Calculated properties

## hcp Ru(0001) / 7.1 O atoms per nm² / fcc Rh(111) junction, listed from the bottom up, strained by up to 0.3%, close-packed rows parallel
RPBE results
remark: the same calculation in r2SCAN missed its lab check; an idealized interface; the parted faces rebuild
work of separation (at the weakest cut): 1.81 J/m²